DFT results

According to DFT (r2SCAN), Ga in place of Si at the interface of Er3Si5(11-21) on Si(001) (1.69×10¹⁴ per cm²) (remark: an idealized interface; this method failed its lab check) has a segregation energy (from the interior of Si) of -1.03 eV, a segregation energy (from the interior of Er3Si5) of -0.09 eV, a partition energy (inside Er3Si5 less inside Si) of -0.94 eV and a shift of the electron barrier (doped less clean) of -0.03 eV.
According to DFT (r2SCAN), F as an interstitial at the interface of Si0.5Ge0.5 on Ge(001) (0.78×10¹⁴ per cm²) (remark: the alloy is an ordered stand-in) has a segregation energy (from the interior of Ge) of -0.24 eV and a segregation energy (from the interior of Si0.5Ge0.5) of -0.10 eV.
According to DFT (r2SCAN), substitutional La on the Ti site at the Ti₃SiC₂(0001)/4H-SiC(0001) interface (2D concentration of 3.05×10¹⁴ atoms per cm²) (remark: a lone dopant may differ; an idealized interface; this method failed its lab check on Si and Ge) has an energy relative to the main interface site (in place of Ti, in the first atomic layer of Ti3SiC2) of 0.00 eV and an energy relative to the main interface site (in place of Ti, in the interior of Ti3SiC2) of -0.53 eV.
At the r2SCAN+rVV10 level, Pm-3m LaCd(100) on P21/c TaON(111) (remark: this method failed a lab check: work of separation) shows a work of separation of 2.38 J/m².
At the r2SCAN+rVV10 level, the YSe(100)/Cr₂AlC(0001) interface shows a work of separation of 2.35 J/m², a shortest distance across of 2.49 Å and a contact potential of -2.02 eV.
According to r2SCAN+rVV10, rhombohedral perovskite-structured LaAlO₃(10−10) with a Ta(110) overlayer (remark: the interface didn't stay intact; this method failed a lab check: a work of adhesion's change between two substrates) has a work of separation of 1.92 J/m², a work of adhesion (at most twice the metal's surface energy) of 1.92 J/m² and a contact angle of 109 degrees.
At the r2SCAN+rVV10 level, the hexagonal La(0001)/Sb(0001) interface shows a work of separation of 1.36 J/m², a shortest distance across of 3.05 Å and a contact potential of -0.85 eV.
According to r2SCAN+rVV10 with HSE06 band edges, GeO₂(0001) (quartz type) with a Pb(111) overlayer has an electron barrier of 0.22 eV.
At the DFT (r2SCAN) level, S-doped TiC(111)/4H-SiC(0001) interface (S on C site) (2D concentration of 0.76×10¹⁴ atoms per cm²) (remark: an idealized interface; this method failed its lab check on Si and Ge) shows a segregation energy (from the interior of 4H-SiC) of -4.65 eV, a segregation energy (from the interior of TiC) of 0.25 eV and a shift of the electron barrier (doped less clean) of 0.00 eV.
According to DFT (r2SCAN), crystalline Ta₃Hf in contact with amorphous ZrO₂, with 2 interfacial O atoms per nm² (remark: a learned potential made the glass; this method failed its lab check) has an effective work function of 3.774 eV.
At the hybrid DFT (HSE06) level, N_Si substitutional defect at the Si(110)/C49-TiSi₂(021) interface (2D concentration of 1.19×10¹⁴ atoms per cm²) (remark: another sort of site lies lower; the contact is strongly strained; the reference site may not be converged; a lone dopant may differ; an idealized interface; the same calculation in r2SCAN failed its lab check) shows a segregation energy (from the interior of C49-TiSi2) of -2.08 eV.
At the r2SCAN+rVV10 with HSE06 band edges level, the Hf(10-11)/ferroelectric orthorhombic HfO₂(110) interface (remark: this method failed a lab check: a barrier's change between two metals on one substrate) shows an electron barrier of 1.48 eV and a hole barrier of 4.56 eV. As measured, Hf on HfO2 has a Schottky barrier for electrons of 2.15 eV (passive or anodic film on its parent metal, in electrolyte, internal photoemission).
According to r2SCAN+rVV10 with HSE06 band edges, trigonal La₂O₃(01-11) with a CdP₂(100) overlayer has a valence offset (film less substrate) of 2.16 eV and a conduction offset (film less substrate) of -1.00 eV.
At the r2SCAN+rVV10 with HSE06 band edges level, GaP(110) with a RbDyO₂(10-14) overlayer (remark: 4f levels left out) shows a valence offset (film less substrate) of -1.26 eV and a conduction offset (film less substrate) of 1.57 eV.
At the r2SCAN+rVV10 level, the P(010)/MgTa₂O₆(101) interface shows a work of separation of 0.29 J/m², a shortest distance across of 2.83 Å and an interface dipole of -0.28 eV.
According to dielectric-dependent PBE0, the amorphous Mg₀.₆Ga₀.₄O₁.₂/GaN heterojunction (remark: a learned potential made the glass) has a calculated insulator gap of 5.315 eV.
According to DFT (r2SCAN), largely disordered ReTl in contact with amorphous ZrO₂, with 4.5 interfacial O atoms per nm² (remark: a learned potential made the glass) has a work function of the parted electrode of 4.375 eV.
At the r2SCAN+rVV10 level, the GeO₂/Ge(001) interface (remark: not checked against measurements) shows a static permittivity of the film along the normal of 4.81.
At the r2SCAN+rVV10 with dielectric-dependent hybrid r2SCAN band edges level, InGaP₂(100) [zincblende (110)] with a Ge(110) overlayer (remark: not checked against measurements) shows a valence offset (film less substrate) of 0.96 eV and a conduction offset (film less substrate) of -0.32 eV.
According to r2SCAN+rVV10 with HSE06 band edges, the PtIn₂(110)/tetragonal HfO₂(100) interface (remark: this method failed a lab check: a barrier's change between two metals on one substrate) has an electron barrier of 2.92 eV and a hole barrier of 3.38 eV.
According to dielectric-dependent PBE0, the amorphous La₀.₆Hf₀.₄O₁.₄₆N₀.₁₆/4H-SiC heterojunction (remark: a learned potential made the glass) has a calculated insulator gap of 4.579 eV.
At the r2SCAN+rVV10 with HSE06 band edges level, TiO₂(101) (rutile type) with a Co(0001) overlayer shows an electron barrier of 0.48 eV.
At the r2SCAN+rVV10 with HSE06 band edges level, Fm-3m CaO(100) on Pna21 ZnGeN2(010) shows a valence offset (film less substrate) of -0.09 eV and a conduction offset (film less substrate) of 1.96 eV.
At the r2SCAN+rVV10 with HSE06 band edges level, the NiSb₂(010)/TiO₂(101) [I4₁/amd] interface (remark: this method failed a lab check: a barrier's change between two metals on one substrate) shows an electron barrier of 0.53 eV and a hole barrier of 3.06 eV.